DFT results

a-InGaZnO₄ at a low density of 5.53 g/cm³, O atom (bonded to 1 In, 1 Ga and 1 Zn at 1.91 to 2.04 Å), defect-free, quenched sample 6
functional: LAK on r2SCAN geometries
remark: such values missed their lab check; a learned potential made the glass; the sign means little, as η is near 1
electric quadrupole coupling constant C_Q of the O-17 nucleus: 4.18 MHz

Mo_3 adsorbed on TMS-functionalized α-cristobalite SiO₂(101) (2.4 O-TMS and 2.4 OH groups per nm²), lowest form found, unreacted with the surface
functional: r2SCAN+rVV10
remark: this method missed its lab check; may include a change of the surface itself; an atom lies within the surface; rests on an intact structure that is metastable against reacting with the surface
E/atom above the bulk metal: 4.08 eV
average binding energy per atom of the supported cluster, free-atom reference (positive = bound): 1.91 eV